Calculated properties

According to SCAN, the (001) surface of β-PbO2 [P42/mnm] (3.4 Å film) has an E_vac − E_CBM of 6.8 eV.
According to MS0, P incorporated on the Se sublattice in Bi1 O1 Se1 [I4/mmm] (on 1 of 10 sublattice sites) has a total spin magnetic moment of the cell of 1 μ_B and a largest local spin magnetic moment μ_spin of 0.158 μ_B.
At the DFT-r2SCAN level, the (110) surface of LaYAgZn [F-43m] (7.7 Å film) shows a N(E) within ~0.2 eV of EF of 1.009 states/eV per atom.
According to DFT (LDA), Br substituting for S (site 1 of 2) in Sc4S3 [Cmmm] (1 in 12) (remark: doubtful: it includes the strain energy of another functional's geometry) has an energy of substitution of 2.3 eV.
At the WC level, Y2BiSbO6 [R3] (remark: doubtful: it includes the strain energy of another functional's geometry) shows a mixing enthalpy with respect to R3c YBiO3 and R3c YSbO3 of 21.83 meV/atom.
According to DFT-HSE06, the (1 1 0) Ru5 Sc1 Zr4 surface [P4/mmm] (thickness t = 6.8 Å) (remark: doubtful: it includes the strain energy of another functional's geometry) has a specific surface energy of 2.6 J/m².
According to r²SCAN+D3(BJ), S2 Se2 Sn1 Zr1 [P3m1] has a calculated widest band gap in the vicinity of the Fermi level of 0.875 eV and a calculated energy gap between occupied and unoccupied states of 0.875 eV.
According to DFT-HSE06, Te incorporated on the P sublattice in Al2 As3 In2 P1 [P-4m2] (on 1 of 4 sublattice sites) has a calculated widest band gap in the vicinity of the Fermi level of 1.491 eV and a calculated energy gap between occupied and unoccupied states of 0.000 eV.
At the PET-OMat-S+D3(BJ) (machine-learned potential) level, a sheet of Mo2S3Te [P2/m] (2 layers) shows a cleavage energy of 0.6 J/m².
According to HLE17, Sb incorporated on the S sublattice in Mg6 S1 Se5 [C2/m] (on 1 of 4 sublattice sites) has a calculated widest band gap in the vicinity of the Fermi level of 1.092 eV and a calculated energy gap between occupied and unoccupied states of 0.380 eV.
According to DFT-HSE06, the (0 0 1) Ca4 In2 O1 surface [I41/amd] (thickness t = 6.8 Å) (remark: doubtful) has a workfunction of 3.1 eV.
According to DFT-PBEsol, a neutral Sb vacancy defect in Mn2 Sb1 Ti1 [Fm-3m] (32-atom cell, μi = μi(pure element)) has a ΔEf of 4.0 eV.
At the DFT-PBEsol level, Ag2 S2 Se1 Te1 [Cmc21] shows a hole eff. mass (directional harmonic avg.) of 1.092 m0.
According to DFT-PBEsol, the (001) surface of La4RuAu [C2/c] (12.2 Å film) has a specific surface energy of 1.1 J/m².
At the DFT-HSE06 level, the (0 1 0) Cu1 Hg1 In1 Te3 surface [Cm] (thickness t = 11.1 Å) shows an E_vac − E_CBM of 3.9 eV.
According to N12, RuCoNiAl [I-4m2] has a N(E) within ~0.4 eV of EF of 1.191 states/eV per atom, a spin polarization ratio near the Fermi energy of -30.84 % and a largest local spin magnetic moment μ_spin of 1.301 μ_B.
According to optPBE-vdW, Zn incorporated on the Al sublattice (next to 4 As) in Al3 As3 In1 Sb1 [Pm] (on 1 of 12 sublattice sites) has a calculated widest band gap in the vicinity of the Fermi level of 0.798 eV and a calculated energy gap between occupied and unoccupied states of 0.000 eV.
According to DFT-PBEsol, Br incorporated on the S sublattice (site 3 of 4) in In5 S7 [C2/m] (on 1 of 21 sublattice sites) has an energy of substitution of -0.1 eV.
According to OFR2, a slab cut parallel to the (010) plane of barium magnesium fluoride (film thickness ~7 Å) has an ionization potential (IP) of 8.1 eV.
At the PBEsol+U level, CuNb2O6 [P-1] (remark: not the ground state) shows a largest local spin magnetic moment μ_spin of 0.697 μ_B.
At the WC level, Au incorporated on the Ni sublattice in Mg2 Ni1 O4 [Imma] (on 1 of 8 sublattice sites) (remark: doubtful: it includes the strain energy of another functional's geometry) shows an energy of substitution of 2.7 eV.
At the r²SCAN+rVV10 level, a 2D sheet of Ge2 P2 Sr1 [R-3m] (layer number N = 1) shows a calculated E_gap of 0.9 eV.
At the DFT-r2SCAN level, a neutral Au vacancy defect in Au2 Ba1 Ca1 Sb2 [P-3m1] (24-atom supercell) shows a calculated energy gap between occupied and unoccupied states of 0.000 eV.
At the vdW-DF-cx level, a neutral native Br interstitial in Ba4 Br2 Pd1 Pt1 [P2/m] (32-atom supercell) shows a N(E) within ~0.4 eV of EF of 0.490 states/eV per atom.
According to DFT-r2SCAN, Ba substituting for La in LaIrAl6 [P4/mmm] (1 in 4) has an a-axis lattice constant of 4.310 Å, a c-axis length of 8.465 Å, an average distance from the impurity site to the 16 nearest atoms of 3.468 Å and a change in cell volume per atom of 1.386 %.
According to DFT-HSE06, the (0 1 0) S1 Se1 Zr1 surface [Pnma] (thickness t = 5.8 Å) has an ionization potential (IP) of 5.4 eV.
According to DFT-PBEsol, N2 Ni1 Y2 [I4/mmm] has a N(E) within ~0.4 eV of EF of 0.327 states/eV per atom.
According to WC, Zn substituting for Ag (site 2 of 4) in Ag4Al7 [P1] (1 in 12) has a N(E) within ~0.4 eV of EF of 0.300 states/eV per atom.
According to DFT-r2SCAN, a 2D sheet of antimony telluride has an E_vac − E_CBM of 4.2 eV.
At the DFT-r2SCAN level, a neutral Ag vacancy defect in Ag1 C1 Cr1 Y2 [P4/mmm] (30-atom supercell) shows a N(E) within ~0.4 eV of EF of 0.438 states/eV per atom, a spin polarization ratio near the Fermi energy of -8.21 %, a total spin magnetic moment of the cell of 16.8 μ_B and a largest local spin magnetic moment μ_spin of 2.524 μ_B.
According to DFT-r2SCAN, Lu incorporated on the Sc sublattice (10-fold site) in Pd2 Sc3 [R-3] (on 1 of 18 sublattice sites) has a N(E) within ~0.4 eV of EF of 1.004 states/eV per atom.
According to DFT-HSE06, the (10-11) Au1 Co2 Sn4 surface [R-3m] (thickness t = 10.7 Å) has a N(E) within ~0.2 eV of EF of 0.513 states/eV per atom.